Computed values

Compound  Space group  Functional  Shear modulus (VRH average) [GPa]  Young's modulus (Voigt–Reuss–Hill average) [GPa]  Highest zone-center phonon frequency of the computed cell [cm^-1]  Poisson's ratio from the Hill-averaged bulk and shear moduli  Polycrystalline longitudinal elastic wave velocity vl [km/s]  Polycrystalline transverse sound velocity [km/s]
CaTaO2  C2/m  PET-OMat-S (machine-learned potential)  71.70  188.6  475.2  0.315  5.486  2.849